Calculated properties

r²SCAN gives a S-for-Cl substitution (S_Cl) in B2 KCl (1 in 16) a net spin magnetization integrated over the cell of 0.994 Bohr magnetons and a maximum local spin moment of 0.495 Bohr magnetons.
GGA-PBEsol gives an As-for-S substitution (As_S) in a sheet of GaSBr (12.5% As) (remark: doubtful) a net spin magnetization integrated over the cell of 0.106 Bohr magnetons and a maximum local spin moment of 0.016 Bohr magnetons.
GGA-PBE predicts that a Cr-for-Mn substitution (Cr_Mn) (site 1 of 2) in low-temperature Al₁₁Mn₄ (1 in 8) has a net spin magnetization integrated over the cell of 3.003 Bohr magnetons and a maximum local spin moment of 1.149 Bohr magnetons.
GGA-PBEsol gives a neutral Mo-on-Cl antisite (Mo_Cl) in AgMoRb₂Cl₆ (space group Fm-3m, #225) (30-atom cell) (remark: doubtful) a net spin magnetization integrated over the cell of 7.997 Bohr magnetons and a maximum local spin moment of 2.442 Bohr magnetons.